Computed values

Q: What does HSE06@PBE give for the 3C-silicon carbide(110) surface (H-terminated 6.2 Å slab)?
A: The electron affinity is 2.3 eV.

Q: What does PBEsol give for BaMnO₆SrTi in Pmmm?
A: The largest spin moment on one atom is 2.610 μB and the energy of mixing from Sr2TiMnO6 and Ba2TiMnO6 in the P4/mmm structure is 5.472 meV/atom.

Q: What does PBEsol give for the AsBi₂Ga₃(010) surface in Imm2 (d_slab = 6.5 Å)?
A: The work function is 4.4 eV.

Task: estimate the RPBE result for an isolated sheet of In₂SSe (remark: doubtful).
Answer: ionization potential 6.0 eV

Q: What does PBE give for neutral interstitial Si in GeSi in Pmma (32-atom cell, Si-rich growth conditions)?
A: The defect formation energy is 3.8 eV.

Task: estimate the LDA result for AsBCsO₈PZn in P1.
Answer: density 4.006 g/cm³, mean distance to the nearest neighbour 1.677 Å, lattice constant a 7.499 Å, lattice constant b 7.772 Å, lattice constant c 7.968 Å and mean distance from P to its 4 nearest neighbours 1.541 Å

Measurements on bulk ZrO2 (tetragonal, P42/nmc) find a band gap of 5.8 eV.
Task: estimate the HSE06@PBE result for the (100) face of zirconia (ZrO₂) in P4₂/nmc (d_slab = 7.2 Å).
Answer: calculated band gap 5.4 eV

Task: estimate the vdW-DF2 result for the hexagonal tantalum disilicide(0001) surface (d_slab = 8.7 Å) (remark: doubtful: it includes the strain energy of another functional's geometry).
Answer: surface energy 1.9 J/m²

Task: estimate the r2SCAN+D3(BJ) result for the neutral Hf vacancy in a sheet of HfTe₄Ti (cell size N_atoms = 36).
Answer: work function 5.1 eV

Q: What does vdW-DF-cx give for Al₂AsP in R3m?
A: The mean electron mass is 0.32 electron masses.

Q: What does PBEsol give for a (101̄0)-cut slab of CrSb₂Ti (roughly 14 angstroms thick)?
A: The work function is 4.8 eV.

Q: What does HSE06 give for Ag2Cr3S6Te in P-62m?
A: The calculated band gap is 0.0 eV.